Computed values

cubic YCrF6 [No. 225], in the unit cell of YTiF6 / DFT-r2SCAN (remark: without LO-TO splitting) / highest phonon wavenumber at q = 0 (without LO–TO splitting) 601 1/cm
rhombohedral ordered Sc0.4In0.2Al0.4N [No. 160] / DFT-HSE06 (remark: without LO-TO splitting) / highest phonon wavenumber at q = 0 (without LO–TO splitting) 746 1/cm